Computed values

DFT (r2SCAN) run on ZrTaCoNi3 (R3m) finished: energy of mixing from ZrTaCo4 and ZrTaNi4 in the F-43m structure = 5.097 meV/atom
DFT (LDA) run on ZrTaCo2Ni2 (Imm2) (remark: doubtful: it includes the strain energy of another functional's geometry) finished: energy of mixing from ZrTaCo4 and ZrTaNi4 in the F-43m structure = -3.884 meV/atom